First-principles data

| formula | symmetry | functional | remark | result | experimental value |
|---|---|---|---|---|---|
| WMo3O12 | Im-3m | r2SCAN | - | isotropic shear modulus μ (Hill approximation) 126.7 GPa; isotropic Young's modulus in the Voigt–Reuss–Hill (VRH) scheme 322.7 GPa; highest Γ-point phonon frequency of the simulation cell 1017 1/cm; ν (Hill average) 0.273; polycrystalline longitudinal sound velocity 8.963 km/s; vt (polycrystal) 5.006 km/s | - |
| Al5In2 | R-3m | MACE-MPA-0 (machine-learned potential) | - | isotropic shear modulus μ (Hill approximation) 10.78 GPa; isotropic Young's modulus in the Voigt–Reuss–Hill (VRH) scheme 30.31 GPa; elastic stiffness coefficient c11 61.19 GPa; elastic stiffness coefficient c12 43.75 GPa; elastic stiffness coefficient c13 49.69 GPa; elastic stiffness coefficient c33 80.82 GPa | - |
| FeCdO2 | R-3m | MACE-MPA-0 (machine-learned potential) | doubtful: it relaxed to a cell whose proportions differ from the given one's by over 8% | isotropic shear modulus μ (Hill approximation) 26.86 GPa; isotropic Young's modulus in the Voigt–Reuss–Hill (VRH) scheme 75.90 GPa; elastic stiffness coefficient c11 195.9 GPa; elastic stiffness coefficient c12 140.3 GPa; elastic stiffness coefficient c13 107.3 GPa; elastic stiffness coefficient c33 204.6 GPa | - |
| Ga2Al2PAs2Sb | Cm | GFN1-xTB (tight binding) | - | isotropic shear modulus μ (Hill approximation) 28.05 GPa; isotropic Young's modulus in the Voigt–Reuss–Hill (VRH) scheme 73.36 GPa; highest Γ-point phonon frequency of the simulation cell 376.3 1/cm; formation energy referenced to the Cm phases of Ga4PAs2Sb and Al4PAs2Sb -30.62 meV/atom | - |
| AgInTe2 | I-42d | LDA | - | isotropic shear modulus μ (Hill approximation) 15.06 GPa; isotropic Young's modulus in the Voigt–Reuss–Hill (VRH) scheme 41.24 GPa; elastic stiffness coefficient c11 64.63 GPa; elastic stiffness coefficient c12 47.32 GPa; elastic stiffness coefficient c13 46.15 GPa; elastic stiffness coefficient c33 64.38 GPa | - |
| TaSiC2 | R3m | MACE-MPA-0 (machine-learned potential) | - | isotropic shear modulus μ (Hill approximation) 54.73 GPa; isotropic Young's modulus in the Voigt–Reuss–Hill (VRH) scheme 148.0 GPa; elastic stiffness coefficient c11 265.7 GPa; elastic stiffness coefficient c12 130.7 GPa; elastic stiffness coefficient c13 121.1 GPa; elastic stiffness coefficient c33 226.6 GPa | - |
| Na6AsPS4Se4 | P1 | PET-OMAD-S (machine-learned potential) | - | isotropic shear modulus μ (Hill approximation) 9.13 GPa; isotropic Young's modulus in the Voigt–Reuss–Hill (VRH) scheme 24.26 GPa; highest Γ-point phonon frequency of the simulation cell 525.0 1/cm; formation energy referenced to the P21 phases of Na3PS2Se2 and Na3AsS2Se2 -0.203 meV/atom | - |
| SnCSi4 | Cm | PET-OMat-S (machine-learned potential) | - | isotropic shear modulus μ (Hill approximation) 40.33 GPa; isotropic Young's modulus in the Voigt–Reuss–Hill (VRH) scheme 102.2 GPa; highest Γ-point phonon frequency of the simulation cell 639.4 1/cm; ν (Hill average) 0.268; theoretical Vickers hardness (Hv, empirical model) 6.090 GPa; polycrystalline longitudinal sound velocity 6.112 km/s | - |
| AlAs | - | PBEsol | - | isotropic shear modulus μ (Hill approximation) 39.45 GPa; isotropic Young's modulus in the Voigt–Reuss–Hill (VRH) scheme 100.2 GPa; elastic stiffness coefficient c11 107.9 GPa; elastic stiffness coefficient c12 54.59 GPa; elastic stiffness coefficient c44 51.32 GPa; ν (Hill average) 0.269 | shear modulus 44 GPa, Young's modulus 116 GPa, C11 119.3 GPa (zinc blende, 300 K), C12 57.2 GPa (zinc blende, 300 K), C44 59.5 GPa (zinc blende, 300 K), Poisson's ratio 0.27 |
| Al4PAs2Sb | Pmm2 | MACE-MPA-0 (machine-learned potential) | - | isotropic shear modulus μ (Hill approximation) 33.97 GPa; isotropic Young's modulus in the Voigt–Reuss–Hill (VRH) scheme 88.52 GPa; highest Γ-point phonon frequency of the simulation cell 392.7 1/cm; ν (Hill average) 0.303; theoretical Vickers hardness (Hv, empirical model) 5.129 GPa; polycrystalline longitudinal sound velocity 5.813 km/s | - |
| Sn4Au4ScLu3 | P-43m | r²SCAN+rVV10 | - | isotropic shear modulus μ (Hill approximation) 50.59 GPa; isotropic Young's modulus in the Voigt–Reuss–Hill (VRH) scheme 130.0 GPa; highest Γ-point phonon frequency of the simulation cell 220.1 1/cm; formation energy referenced to the F-43m phases of ScAuSn and LuAuSn 2.184 meV/atom; ν (Hill average) 0.285; polycrystalline longitudinal sound velocity 3.930 km/s | - |
| Al4CuTi | I4/mmm | PBEsol | - | isotropic shear modulus μ (Hill approximation) 43.64 GPa; isotropic Young's modulus in the Voigt–Reuss–Hill (VRH) scheme 111.3 GPa; elastic stiffness coefficient c11 99.88 GPa; elastic stiffness coefficient c12 74.09 GPa; elastic stiffness coefficient c13 55.75 GPa; elastic stiffness coefficient c33 186.3 GPa | - |